First-principles data

TiHf4C5 (100) [I4/m], 14.4 Å thin film by r2SCAN meta-GGA => work function 3.74 eV
Li4NaNBr2 [R-3m], neutral Na-site vacancy, cell size N_atoms = 32 by DFT-LDA => calculated max. energy gap near EF 2.052 eV, calculated HOMO-LUMO gap 0.000 eV
Pd5Te [C2/m], (110) surface, 9.2 Å film by HSE06 hybrid DFT => calculated band gap Eg 0.00 eV; vs experimental value: bulk Pd5Te (phase not stated): band gap 0 eV (a metal, no gap)
CuI3 [P-1], neutral I on the Cu site, in the copper-rich limit, using a cell of 32 atoms by DFT (PBEsol) => ΔEf 1.15 eV
Zr5TaZn4 [P4/mmm] by HISS => calculated band gap Eg 0.00 eV
CaMgSn2P4O16 [C2/m] by DFT (PBEsol) => conduction-band effective mass 0.59 m_0
Al2Cu2Co2TiHf [P-4m2], neutral Al on the Cu site, 32-atom supercell, referenced to the pure elements by HSE06 hybrid DFT (remark: doubtful: it includes the strain energy of another functional's geometry) => ΔEf -0.29 eV
WSrO4 [C2/c], Ti-on-W substitution, 1-in-4 replacement by r²SCAN+D3(BJ) => net μ_spin per cell 2 Bohr magnetons, highest spin moment of any atom 0.735 Bohr magnetons
Zr2SSe3 [Pmn21], freestanding sheet, thickness 1 layer by r²SCAN+D3(BJ) => calculated band gap Eg 0.89 eV
ZnPd6Ta [P4/mmm], neutral Pd-site vacancy (next to 8 Pd and 4 Zn), cell size N_atoms = 32 by HSE06 hybrid DFT => DOS within ~0.4 eV of EF 0.219 states/eV per atom
NiRuY2 (110) [P4/mmm], 4.7 Å thin film by HSE06 hybrid DFT => calculated band gap Eg 0.00 eV
MoTiW2Se8 [Pmm2], neutral native Se interstitial, cell size N_atoms = 24 by r²SCAN+rVV10 (remark: doubtful: the cells may differ in a second way, such as a distortion that only some of them made, so their differences needn't come from the stated change) => maximum host-atom displacement Δr_max 1.145 Å
Sc8As4SbPSe2 [C2/m] by PET-MAD-S 1.6 (machine-learned potential) => isotropic aggregate VS 3.430 km/s, Debye temperature ΘD from the average sound velocity 410.0 K
ZnAg2SiTe4 [I-42m], neutral Te-site vacancy, cell size N_atoms = 32 by r2SCAN meta-GGA => calculated max. energy gap near EF 0.404 eV, calculated HOMO-LUMO gap 0.404 eV
In4Ga4Se7Te [Pm], Pb substituting for In (site 1 of 4), 12.5% Pb by r²SCANh (remark: doubtful) => net μ_spin per cell 0.500 Bohr magnetons, highest spin moment of any atom 0.086 Bohr magnetons
AlNaI4 (100) [I-4], 17.8 Å thin film by DFT (PBEsol) => surface energy per unit area 0.02 J/m2